Calculated properties

Q: What does DFT (PBEsol) give for Cs$_2$LiInBr$_6$ (space group P4/mmm) (ordering with P4/mmm symmetry, 33% of pairs unlike)?
A: The average volume per atom is 33.4 Å³/atom.

Task: estimate the MACE-MPA-0 (machine-learned potential) result for yttrium monotelluride (space group P$\bar{6}$m2) (+1.5% equibiaxial strain in (0001)).
Answer: min. optical phonon freq. at Γ (imag. as negative) 128.5 cm⁻¹

Task: estimate the DFT (PBE) result for W$_3$AlC$_2$ (space group P6$_3$/mmc).
Answer: theoretical density 13.24 g/cm^3, average nearest-neighbour interatomic distance 2.244 angstrom, a 3.057 angstrom, c-axis lattice parameter 18.67 angstrom and average distance from the W site to the atoms in its nearest-neighbour shell 2.152 angstrom

Task: estimate the DFT-LDA result for θ-CuGa2 (space group P4/mmm) (+3% biaxial strain in the (001) plane).
Answer: near-Fermi-level density of states (DOS, window half-width ≈ 0.2 eV) 0.290 states/eV per atom and average in-plane normal stress (+ tensile, − compressive) 4.038 GPa

Q: What does DFT (r2SCAN) give for K$_2$PtC$_2$ (space group P$\bar{3}$m1) (+1% uniaxial strain parallel to [11$\bar{2}$0])?
A: The total energy per atom referenced to zero strain is 0.216 meV/atom and the uniaxial tensile stress (negative in compression) is 0.289 GPa.

Task: estimate the DFT (PBE) result for LaSc$_3$N$_4$ (space group Pm$\bar{3}$m) (ordering with Imma symmetry, 50% of pairs unlike).
Answer: calculated bandgap energy 0.00 eV

Q: What does HSEsol give for Al8P3NAs4 (space group R3m)?
A: The calculated bandgap energy is 0.34 eV.

Q: What does HSE03 give for Bi2Te3 (space group R-3m) (+2% biaxial strain in the (0001) plane, other dimensions held)?
A: The calculated bandgap energy is 0.42 eV.
As measured, unstrained Bi2Te3 (trigonal, R-3m) has a band gap of 0.13 eV.